Computed values

In₄Sn₃O₁₂ (P1̄) by DFT (r2SCAN) -> r2SCAN electronic dielectric constant 4.40
rubidium metatitanate (Cmce) by DFT (r2SCAN) -> r2SCAN electronic dielectric constant 2.85
Sr₂SiTe₂Se₂ (P2₁/m) by DFT (r2SCAN) -> r2SCAN electronic dielectric constant 5.92
rhombohedral Al4C3 (R-3m) by DFT (r2SCAN) -> r2SCAN electronic dielectric constant 7.23